Relaxed structures from a DFT study of an N vacancy near the interface of SiO2 on the polar faces of GaN

They can include metastable forms and reference structures, such as a clean host or a free molecule. Learned potentials proposed many of the starting structures, and made any amorphous part.

A periodic cell (Ga158H12N149O146Si66, charge +1), relaxed in HSE06:
531
Lattice="11.0371 11.4701 0 -11.9201 11.4701 0 0.483 -0.349 25.1699" pbc="T T T"
N -9.174 8.862 0.447
N 2.298 8.861 0.438
N -3.02 7.217 0.513
N -3.459 18.683 0.511
N -6.886 11.127 0.617
N 4.594 11.134 0.609
N -2.099 4.196 0.707
N 3.219 5.743 0.721
N 0.117 6.493 0.722
N -6.068 8.024 0.698
N 5.41 8.022 0.702
N -2.538 15.666 0.711
N 2.782 17.216 0.723
N -0.321 17.962 0.727
N -0.771 9.576 0.833
N -5.67 16.358 0.753
N 5.805 16.363 0.75
N -1.21 21.046 0.836
N -1.167 1.201 0.914
N 1.007 3.48 0.858
N -3.76 10.364 0.858
N 7.721 10.368 0.856
N -10.03 11.943 0.857
N 1.447 11.941 0.855
N -1.609 12.671 0.914
N -4.725 13.407 0.91
N 6.754 13.409 0.906
N 0.568 14.95 0.858
N -7.811 14.203 0.976
N 3.667 14.204 0.97
Ga -7.405 9.36 1.225
Ga 4.061 9.372 1.178
Ga -3.468 5.446 1.266
Ga 4.993 6.198 1.348
Ga 1.874 7.074 1.262
Ga -1.229 7.747 1.256
Ga -4.281 8.558 1.329
Ga 7.213 8.562 1.294
Ga -10.447 10.101 1.32
Ga 1.023 10.102 1.317
Ga -3.905 16.912 1.264
Ga 1.441 18.546 1.269
Ga -1.66 19.217 1.257
Ga -2.503 2.446 1.44
Ga 2.759 4.003 1.439
Ga -0.359 4.752 1.364
Ga -5.164 11.593 1.394
Ga 6.316 11.6 1.386
Ga -8.202 12.363 1.361
Ga 3.273 12.37 1.353
Ga -2.944 13.913 1.442
Ga 2.321 15.479 1.439
Ga -0.795 16.222 1.367
Ga 4.555 17.685 1.375
Ga 0.563 1.714 1.502
Ga -2.027 10.902 1.498
Ga 9.459 10.903 1.497
Ga 0.12 13.185 1.501
Ga -6.043 14.663 1.531
Ga 5.435 14.671 1.527
N 1.897 7.057 3.249
N -1.23 7.785 3.246
N -7.391 9.328 3.225
N 4.078 9.338 3.212
N -1.679 19.256 3.25
N -0.335 4.734 3.322
N -3.423 5.506 3.257
N -6.497 6.266 3.316
N 4.981 6.266 3.317
N -4.292 8.546 3.282
N 7.189 8.549 3.278
N -10.461 10.079 3.284
N 1.022 10.077 3.283
N 6.307 11.6 3.348
N -8.245 12.372 3.34
N 3.235 12.367 3.336
N -0.777 16.204 3.325
N -3.866 16.978 3.259
N 1.452 18.527 3.254
N 0.58 1.688 3.423
N 2.765 3.992 3.375
N -2.062 10.855 3.421
N 9.412 10.853 3.423
N -5.171 11.603 3.353
N 0.14 13.156 3.422
N -2.972 13.919 3.394
N 8.507 13.918 3.392
N -6.056 14.678 3.446
N 5.423 14.671 3.44
N 2.322 15.457 3.372
Ga 5.403 8.069 3.73
Ga 3.201 5.781 3.948
Ga 0.112 6.532 3.902
Ga -2.977 7.27 3.936
Ga -6.068 8.059 3.924
Ga -9.133 8.825 3.932
Ga 2.336 8.821 3.929
Ga -0.74 9.549 3.946
Ga 2.771 17.25 3.949
Ga -0.324 18.002 3.904
Ga -3.414 18.734 3.936
Ga -1.179 21.02 3.947
Ga -1.193 1.181 4.024
Ga 0.994 3.484 3.997
Ga -2.109 4.252 3.962
Ga -5.167 5.008 3.979
Ga -3.845 10.324 3.972
Ga 7.633 10.335 3.969
Ga -6.938 11.088 3.963
Ga 4.544 11.099 3.959
Ga -10.012 11.855 3.967
Ga 1.466 11.856 3.964
Ga -1.634 12.649 4.025
Ga -4.732 13.38 4.011
Ga 6.747 13.385 4.008
Ga -7.841 14.159 4.004
Ga 3.639 14.16 4.002
Ga 0.556 14.953 3.997
Ga -2.546 15.718 3.963
Ga -5.6 16.475 3.98
N 0.999 3.472 5.928
N -2.11 4.249 5.912
N 3.243 5.788 5.895
N 0.13 6.527 5.875
N -2.974 7.282 5.899
N -6.056 8.054 5.895
N -9.133 8.832 5.893
N 2.381 8.821 5.89
N -0.719 9.557 5.899
N -3.842 10.329 5.926
N 7.613 10.307 5.925
N -6.936 11.095 5.926
N 4.555 11.059 5.922
N 1.456 11.849 5.917
N -10.029 11.855 5.919
N -4.751 13.401 5.946
N 6.729 13.384 5.944
N 0.552 14.935 5.927
N -2.558 15.725 5.914
N -5.627 16.509 5.928
N 5.859 16.475 5.926
N 2.781 17.234 5.894
N -0.329 17.999 5.877
N -3.449 18.757 5.9
N -1.181 21.029 5.899
N -1.634 12.638 5.97
N 9.837 12.632 5.97
N -7.845 14.174 5.953
N 3.636 14.155 5.952
Ga -0.335 4.736 6.53
Ga 1.898 7.042 6.509
Ga -1.211 7.794 6.536
Ga -2.061 10.821 6.543
Ga 9.414 10.819 6.547
Ga -2.982 13.926 6.537
Ga 8.494 13.928 6.536
Ga -0.775 16.204 6.53
Ga 1.459 18.511 6.503
Ga -1.656 19.268 6.54
Ga 0.592 1.676 6.565
Ga 2.749 3.997 6.559
Ga -3.429 5.514 6.59
Ga 4.976 6.273 6.604
Ga -4.293 8.551 6.567
Ga 7.185 8.553 6.598
Ga -7.369 9.314 6.572
Ga 4.138 9.285 6.58
Ga 1.023 10.084 6.577
Ga -5.166 11.605 6.566
Ga 6.312 11.605 6.572
Ga -8.272 12.366 6.555
Ga 3.208 12.356 6.557
Ga 0.153 13.144 6.565
Ga -6.069 14.694 6.558
Ga 5.414 14.691 6.554
Ga 2.307 15.464 6.554
Ga -3.868 16.981 6.6
Ga 4.538 17.746 6.57
Ga 0.571 21.554 6.574
N 1.926 7.044 8.431
N 1.481 18.515 8.429
N 0.605 1.668 8.518
N 2.717 4.014 8.494
N -0.34 4.715 8.471
N 4.987 6.279 8.542
N -1.217 7.798 8.487
N -4.284 8.557 8.53
N 7.186 8.553 8.54
N -7.355 9.315 8.545
N 4.135 9.303 8.541
N 1.02 10.088 8.547
N -2.043 10.808 8.49
N 9.428 10.806 8.491
N -5.158 11.61 8.52
N 6.321 11.606 8.521
N -8.28 12.373 8.504
N 3.203 12.364 8.502
N 0.167 13.135 8.519
N -3 13.924 8.461
N 8.477 13.923 8.461
N -6.079 14.705 8.499
N 5.401 14.698 8.498
N 2.275 15.477 8.493
N -0.783 16.184 8.471
N 4.544 17.742 8.531
N -1.666 19.267 8.488
N 0.569 21.561 8.548
N -3.449 5.509 8.552
N -3.892 16.979 8.556
Ga 0.152 6.519 9
Ga -1.652 12.641 9.008
Ga 9.825 12.643 9.01
Ga -0.286 17.988 8.998
Ga -2.11 4.221 9.125
Ga 2.33 8.791 9.143
Ga -6.934 11.132 9.121
Ga 4.547 11.132 9.126
Ga -4.757 13.417 9.127
Ga 6.72 13.421 9.128
Ga -7.873 14.197 9.062
Ga 3.607 14.197 9.058
Ga -2.547 15.687 9.128
Ga 1.889 20.264 9.138
Ga 0.971 3.459 9.185
Ga 3.202 5.771 9.183
Ga -2.971 7.284 9.195
Ga -6.02 8.025 9.201
Ga 5.458 8.025 9.233
Ga -0.732 9.541 9.204
Ga -3.806 10.34 9.161
Ga 7.672 10.348 9.172
Ga -10.015 11.864 9.226
Ga 1.466 11.864 9.228
Ga 0.533 14.927 9.184
Ga -5.653 16.449 9.25
Ga 5.819 16.455 9.237
Ga 2.77 17.241 9.172
Ga -3.407 18.747 9.206
Ga -1.174 21.012 9.209
N 0.221 6.52 10.863
N -1.688 12.653 10.882
N 9.79 12.652 10.883
N -7.936 14.229 10.942
N 3.544 14.227 10.939
N -0.225 17.99 10.861
N -2.125 4.205 11.06
N 3.226 5.766 11.1
N 2.376 8.801 11.085
N -3.738 10.369 11.105
N 7.739 10.367 11.112
N 4.532 11.148 11.102
N -6.947 11.15 11.101
N -4.799 13.428 11.071
N 6.68 13.425 11.073
N -2.568 15.677 11.062
N 2.782 17.235 11.094
N 1.929 20.27 11.084
N 0.893 3.429 11.203
N -2.972 7.271 11.169
N -5.997 8.051 11.217
N 5.481 8.053 11.233
N -0.688 9.485 11.242
N 0.451 14.898 11.203
N 5.772 16.425 11.247
N -3.416 18.741 11.174
N -1.132 20.954 11.244
N -9.993 11.876 11.278
N 1.488 11.876 11.278
N -5.707 16.426 11.252
Ga -7.353 9.34 11.464
Ga 4.124 9.344 11.485
Ga -0.38 4.843 11.601
Ga -0.82 16.313 11.601
Ga 0.431 1.571 11.695
Ga -1.134 7.594 11.665
Ga -1.942 10.908 11.668
Ga 9.539 10.909 11.674
Ga -5.122 11.629 11.69
Ga 6.356 11.632 11.697
Ga -8.175 12.517 11.73
Ga 3.304 12.52 11.733
Ga -0.011 13.042 11.697
Ga -3 13.883 11.654
Ga 8.479 13.885 11.654
Ga -6.204 14.585 11.724
Ga 5.274 14.59 11.719
Ga -1.573 19.063 11.671
Ga 2.711 3.996 11.785
Ga -3.463 5.45 11.765
Ga 1.89 7 11.78
Ga 2.271 15.468 11.781
Ga -3.902 16.918 11.771
Ga 1.449 18.47 11.775
Ga -4.211 8.621 11.878
Ga 7.271 8.621 11.89
Ga 1.093 10.035 11.918
Ga 0.654 21.503 11.918
Ga 4.909 6.264 11.966
Ga 4.468 17.738 11.955
O -0.857 6.045 13.048
O -1.303 17.517 13.048
O -0.955 11.808 13.166
O 10.517 11.806 13.17
O -7.045 13.526 13.2
O 4.433 13.52 13.198
H 2.722 3.936 13.314
H 1.67 6.941 13.293
H 2.282 15.395 13.31
H 1.221 18.408 13.287
O -5.272 11.319 13.43
O 6.196 11.302 13.432
O -2.97 13.466 13.414
O 8.501 13.462 13.414
O -3.294 5.305 13.552
O -3.738 16.777 13.557
O 7.402 8.948 13.677
O -4.081 8.953 13.665
O -9.996 9.771 13.66
O 1.489 9.767 13.656
O 4.787 6.382 13.785
O 4.342 17.857 13.776
Si -1.877 5.578 14.241
Si -2.09 12.404 14.238
Si 9.383 12.404 14.24
Si -2.319 17.049 14.244
Si -4.403 10.37 14.388
Si 7.072 10.366 14.396
O -2.973 11.126 14.72
O 8.498 11.128 14.725
Si -6.971 13.893 14.808
Si 4.508 13.891 14.806
O 3.149 8.064 14.921
O -5.868 15.099 14.882
O 5.61 15.097 14.878
O 2.7 19.533 14.921
O -1.335 4.25 14.955
Si -9.097 9.487 14.951
Si 2.382 9.485 14.952
O -7.925 10.62 14.97
O 3.55 10.621 14.974
O -1.776 15.721 14.956
Si 3.923 6.662 15.123
Si 3.481 18.133 15.116
O 2.812 5.474 15.31
O -1.863 6.82 15.276
O -8.421 14.38 15.325
O 3.058 14.377 15.323
O 2.374 16.943 15.305
O -2.305 18.291 15.278
O -0.896 1.682 15.451
O -1.335 13.152 15.451
O 0.975 3.498 15.685
O 6.109 10.25 15.706
O -5.365 10.254 15.699
O -6.506 12.663 15.731
O 4.974 12.662 15.73
O 0.535 14.969 15.68
Si -0.591 3.203 15.93
Si 2.485 4.017 15.928
Si -1.03 14.673 15.929
Si 2.045 15.487 15.924
O -4.109 5.824 16.031
Si -6.736 11.074 15.977
Si 4.739 11.075 15.981
O -4.55 17.295 16.035
Si -5.147 15.771 16.172
Si 6.331 15.771 16.168
O 1.518 9.562 16.299
O 1.08 21.041 16.301
Si -2.964 6.928 16.442
Si -3.405 18.399 16.444
O -6.697 6.765 16.527
O 4.781 6.763 16.535
O -3.296 8.503 16.668
O 8.184 8.504 16.671
O -4.021 14.754 16.708
O 7.455 14.753 16.706
O -0.988 9.851 16.858
O -1.428 21.323 16.858
O -6.298 15.899 17.307
O 5.179 15.901 17.302
O -1.137 3.341 17.465
O 2.621 4.114 17.511
Si -2.464 9.633 17.495
Si 0.483 9.578 17.509
Si 9.018 9.634 17.497
O -7.225 10.798 17.491
O 4.248 10.804 17.494
O -1.576 14.81 17.464
O 2.177 15.584 17.507
Si 0.045 21.052 17.51
O -3.373 10.955 17.687
O 8.108 10.956 17.688
Si 4.826 17.393 17.848
Si 5.268 5.92 17.855
O -2.367 6.449 17.865
O -2.807 17.92 17.867
Si -2.663 3.191 18.046
Si -3.102 14.66 18.047
O 0.528 8.154 18.302
O 0.089 19.627 18.299
O -10.585 10.784 18.533
O 0.895 10.781 18.529
O -4.88 6.415 18.681
O 6.601 6.413 18.686
O -3.345 13.275 18.822
O 8.131 13.277 18.821
Si 2.747 4.855 18.919
O 4.062 5.807 18.917
Si 2.304 16.327 18.915
O 3.619 17.28 18.91
O -2.101 9.188 19.015
O 9.381 9.19 19.017
Si -7.034 11.278 19.024
Si 4.444 11.279 19.028
Si -3.907 11.775 18.994
Si 7.572 11.776 18.995
O -3.126 4.347 19.092
Si -3.348 5.954 19.058
O -3.563 15.816 19.093
Si -3.787 17.423 19.059
O 1.459 5.789 19.212
O -5.495 11.731 19.161
O 5.985 11.727 19.161
O 1.016 17.26 19.209
O -7.924 12.611 19.283
O 3.558 12.612 19.294
Si 0.987 7.287 19.594
Si 0.55 18.76 19.591
O 2.906 3.64 19.95
O 2.466 15.112 19.945
O -7.448 10.033 20.005
O 4.031 10.03 20.005
Si -10.724 11.319 20.061
Si 0.751 11.32 20.056
O 2.261 8.034 20.247
O 1.826 19.503 20.242
O 1.651 1.386 20.283
O -3.321 11.076 20.34
O 8.159 11.078 20.341
O 1.203 12.859 20.273
Si -8.791 13.554 20.282
Si 2.682 13.557 20.284
Si -2.045 10.095 20.361
Si 9.435 10.099 20.363
O -2.882 6.609 20.451
O -0.778 11.085 20.494
O 10.702 11.087 20.5
O -3.321 18.079 20.451
O -0.253 7.128 20.647
O -0.691 18.606 20.645
Si -8.605 9.362 20.935
Si 2.869 9.365 20.933
O -9.792 10.451 21.047
O 1.688 10.459 21.044
Si -1.716 7.356 21.289
Si -2.155 18.831 21.285
O -2.007 8.94 21.475
O -2.454 20.413 21.477
O -7.96 13.656 21.664
O 3.497 13.659 21.674
O 4.918 11.527 22.336
O -6.569 11.514 22.351
O -8.233 8.923 22.462
O 3.241 8.93 22.463
O -1.829 6.756 22.817
Si -7.091 12.951 22.806
Si 4.382 12.956 22.805
O -2.268 18.229 22.813
O -5.748 8.965 23.425
O 5.722 8.971 23.438
O 4.934 4.496 23.51
O 1.128 7.648 23.521
O 4.491 15.972 23.502
O 0.692 19.123 23.529
O -1.691 2.236 23.63
O -3.113 4.417 23.645
O -0.418 4.599 23.551
O 2.334 5.048 23.568
O -5.882 13.72 23.574
O -2.134 13.713 23.628
O 5.585 13.725 23.58
O -0.859 16.078 23.556
O 1.896 16.517 23.572
O -4.504 6.571 23.665
O 6.973 6.572 23.661
O -3.551 15.901 23.657
O 1.125 1.186 23.752
O 4.277 6.921 23.818
O -3.16 8.643 23.842
Si 2.29 8.705 23.773
Ga -5.873 10.705 23.789
O -1.57 10.657 23.848
Ga 5.609 10.718 23.774
O 9.915 10.652 23.847
O -4.131 11.23 23.831
O 7.354 11.227 23.823
O 0.68 12.66 23.751
O 3.832 18.397 23.82
Si 1.863 20.172 23.782
Ga 0.767 5.899 23.926
Si -2.95 7.058 23.941
O 8.313 8.637 23.853
O -9.811 10.204 23.883
O 1.647 10.202 23.881
Ga 0.335 17.373 23.932
Si -3.389 18.519 23.935
O -8.22 12.519 23.957
O 3.262 12.496 23.956
Ga -5.311 15.473 23.96
Ga 6.163 15.485 23.964
Ga -0.62 0.896 24.105
Si -1.685 3.774 24.052
Si 3.781 5.391 24.09
Si -5.74 7.565 24.098
Si 5.739 7.564 24.092
Ga -1.067 12.369 24.105
Si -2.122 15.249 24.056
Si 3.342 16.865 24.096
Si -3.034 10.173 24.259
Si 8.45 10.172 24.255
Si -9.598 11.752 24.267
Si 1.872 11.75 24.264
H 1.501 3.073 25.006
H -0.347 9.351 24.989
H 1.061 14.547 25.006
H -0.781 20.817 24.991
H -4.271 13.02 25.056
H 7.21 13.029 25.052
H -7.25 13.867 25.132
H 4.232 13.873 25.126
